Q: What does r2SCAN+rVV10 give for benzaldehyde adsorbed on amorphous HfO2 with 6.7 OH per nm² (1.19 nm² cell) (remark: one patch of a glass that a learned potential made)?
A: The shortest oxygen–hafnium distance, from the molecule to the surface is 2.36 Å and the Bader net charge of the adsorbate is 0.02 e.